{"compound": "barium magnesium phosphide Ba2MgP2", "space_group": "Cmc21, No. 36", "system": "calculated at 300 K", "method": "r2SCAN+rVV10", "100 × F_cubic/F_harmonic at classical thermal displacements": 17, "% of heat-carrying phonon scattering from 4ph processes": 6, "wave-like tunneling share of κL in percent": 4}